Simulation summary

We ran r2SCAN+rVV10 on CrK2NpSe4 (P2/m) and found that its plasma frequency ω_p is 1.11 eV, its √⟨v_F²⟩ is 2.27 ×10⁵ m/s, its electrical resistivity times electron MFP is 98.3 ×10⁻¹⁶ Ω m², its ω_p,min is 0.48 eV, its max. plasma freq. is 1.72 eV and its ρλ product along the best axis is 45.6 ×10⁻¹⁶ Ω m².

When Ba6Lu2O18W3 (R-3m) is calculated with r2SCAN, the ratio of bulk modulus to shear modulus is 1.92, the speed of sound (longitudinal) is 5.13 km/s, the S-wave velocity V_S is 2.84 km/s, the mean acoustic wave velocity is 3.16 km/s, the Θ_D is 386 K and the minimum lattice contribution to the thermal conductivity is 1.0 W m⁻¹ K⁻¹.

When AsO2V (C2/m) is calculated with r2SCAN+U, the net spin moment is 0.00 μB/atom.

We ran r2SCAN + spin-orbit coupling on C8H20N2O2S (C2/c) and found that its energy separation of the spin-split valence bands is 0.00 meV, its k-linear spin-splitting coefficient of the valence band is 0.00 eV Å, its spin splitting of the conduction band is 0.00 meV and its conduction-band spin-splitting coefficient α is 0.00 eV Å.

When Ba3Mg2P4 (C2/m) is calculated with r2SCAN+rVV10, the interband transition threshold is 1.68 eV, the solar absorptance α_s (opaque) is 70 %, the visible light transmission (VLT) through a 10 nm film is 53 %, the energy width ΔE of the hyperbolic window is 0.00 eV and the average interband ε₂ between 800 and 2500 nm is 0.46.

When Ge3Pd4PtSr2 (P-4m2) is calculated with r2SCAN, the heat of formation is -0.66 eV atom⁻¹.

When Cs2Cu2S4Zr (C222) is calculated with r2SCAN+rVV10, the E_above_hull is 44 meV per atom, the cohesive energy is 4.39 eV atom⁻¹ and the density is 4.45 g/cm3.

We ran r2SCAN+rVV10 on Br6LiRbZr (P-31c) and found that its m_e* (DOS) is 7.3 m₀, its 300 K effective density of conduction-band states N_C is 4.9e+20 per cm³, its E_CB2 − E_CB1 is 0.00 eV, its effective mass (holes) is 8.5 m₀, its m_h* (DOS) is 18 m₀ and its effective density of states at the valence band edge at 300 K is 1.9e+21 per cm³.

We ran r2SCAN on RhTi2W2 (I4/mmm) and found that its mean atoms-in-molecules (AIM) basin volume for Ti is 9.7 Å3, its mean atoms-in-molecules (AIM) basin volume for W is 18.4 Å3 and its mean atoms-in-molecules (AIM) basin volume for Rh is 20.7 Å3.

When AgGe4Pt3Y2 (P-4m2) is calculated with r2SCAN, the heat of formation is -0.81 eV atom⁻¹.

When BiCd3GaO6 (R3m) is calculated with r2SCAN, the heat of formation is -1.36 eV atom⁻¹.

When RbGa2P5O16 (Pc) is calculated with r2SCAN, the hole mass 3° off the c-axis is 6.8 m₀ and the m_h* along b is 10 m₀.

We ran r2SCAN on AgLi2NaS2 (Ibam) and found that its E_above_hull is 10 meV per atom, its cohesive energy is 3.29 eV atom⁻¹ and its density is 3.05 g/cm3.

When AtO2PbSb (Cmcm) is calculated with r2SCAN shifted to the HSE06 gap, the index of refraction along a at a wavelength of 589 nm is 2.83, the n_b(589 nm) is 2.69 and the refractive index along the c axis at 589 nm is 2.91.

We ran r2SCAN on As2IrLaNi (P4/nmm) and found that its Ir 5d orbital occupancy per atom is 7.9, its barycentre of the filled part of the Ir 5d band referenced to the Fermi energy is -3.28 eV, its As 4s orbital occupancy per atom is 1.5, its barycentre of the filled part of the As 4s band referenced to the Fermi energy is -11.86 eV, its As 4p orbital occupancy per atom is 3.5 and its barycentre of the filled part of the As 4p band referenced to the Fermi energy is -4.29 eV.

When V12Pt3Ga (Pmmm) is calculated with r2SCAN, the Ga 4p orbital occupancy per atom is 2.8 and the barycentre of the filled part of the Ga 4p band referenced to the Fermi energy is -3.07 eV.